Calculated properties

When Pd3Cr (I4/mmm) (P = 5 GPa) is calculated with DFT-r2SCAN, the net magnetization is 0.84 μB/atom.

We ran r2SCAN+SOC on VSTe (P2/m) and found that its net magnetization is 0.34 μB/atom.

We ran DFT-r2SCAN on rock salt nickel oxide (remark: not the ground state) and found that its net magnetization is 1.00 μB/atom.

We ran TM on Ni8Ru (I4/mmm) and found that its net magnetization is 0.70 μB/atom.

We ran r2SCAN+SOC on FeHfBC (P4/nmm) (ε_biax = +4.5% in the (001) plane, all other strains zero) (remark: not the ground state) and found that its net magnetization is 0.35 μB/atom.

When EuNi (Cmcm) is calculated with optPBE-vdW, the net magnetization is 3.47 μB/atom.

We ran DFT-PBEsol on MnFeCo4Ga2 (R3m) and found that its net magnetization is 1.13 μB/atom.

We ran DFT-r2SCAN on NiPd2Co3 (Imma) and found that its net magnetization is 1.23 μB/atom.

When plutonium disilicide (P6/mmm) is calculated with DFT-r2SCAN (remark: not the ground state; doubtful: the cell isn't fully relaxed), the net magnetization is 1.77 μB/atom.

When Tl3Pu (Pm-3m) is calculated with PBEsol+SOC, the net magnetization is 0.00 μB/atom.

When NiOBr (Pmmn) is calculated with rVV10, the net magnetization is 0.28 μB/atom.

When Co3Ca2P (R-3m) is calculated with DFT-r2SCAN, the net magnetization is 0.43 μB/atom.

When Cu2U (Cmcm) is calculated with PBEsol+SOC, the net magnetization is 0.72 μB/atom.

We ran OFR2 on CaCrRh2 (P4/mmm) and found that its net magnetization is 0.56 μB/atom.

We ran BEEF-vdW on Al3Cu4PtCo2 (P3m1) and found that its net magnetization is 0.22 μB/atom.

We ran mBEEF on MoLa2MgO6 (R-3) and found that its net magnetization is 0.20 μB/atom.

When Ga2Co4MnV (R-3m) (ordered, space group R-3m, 100% unlike pairs) is calculated with DFT-r2SCAN, the net magnetization is 0.76 μB/atom.

When Ni4Pt2PdFe (P-4m2) (P = 12 GPa) is calculated with PBEsol+SOC, the net magnetization is 0.77 μB/atom.

We ran rVV10 on C12H24MnN6O2S4 (P21/c) (at 2 GPa) and found that its net magnetization is 0.10 μB/atom.

When NpAsS (P4/nmm) is calculated with OFR2, the net magnetization is 1.22 μB/atom.

We ran DFT-PBEsol on VSn4 (I-42m) (-1% uniaxial strain along [100]) and found that its net magnetization is 0.00 μB/atom.

When SnMnAgTlCl6 (R3) is calculated with WC, the net magnetization is 0.50 μB/atom.

We ran DFT-HSE06 on Ni4Pd3Co (I4/mmm) and found that its net magnetization is 0.78 μB/atom.

We ran DFT-r2SCAN on AgCo (R-3m) (ε_biax = +1.6% in the (0001) plane) and found that its net magnetization is 0.94 μB/atom.

When Zn2Fe3Ho (P6/mmm) is calculated with DFT-PBEsol, the net magnetization is 1.51 μB/atom.

When sodium hexafluoroiridate(IV) (P-31m) is calculated with DFT-r2SCAN, the net magnetization is 0.11 μB/atom.

We ran MS-PBEl on MnFe3Pd3Ni (Pmm2) (at 8 GPa) and found that its net magnetization is 1.82 μB/atom.

When CrV2MoO6 (R3) (-2.4% biaxial strain in the (0001) plane) is calculated with AM05, the net magnetization is 0.06 μB/atom.

We ran HISS on neptunium triiodide (P63/m) (remark: not the ground state) and found that its net magnetization is 1.00 μB/atom.

When Nb2VCr2N5 (P-1) (C2/m ordering) is calculated with GAM, the net magnetization is 0.68 μB/atom.

When NiCN2 (P63/mmc) (on the lattice of PbCN2) is calculated with DFT-r2SCAN, the net magnetization is 0.50 μB/atom.

We ran GAM on Fe4MoTa (P-3m1) and found that its net magnetization is 1.64 μB/atom.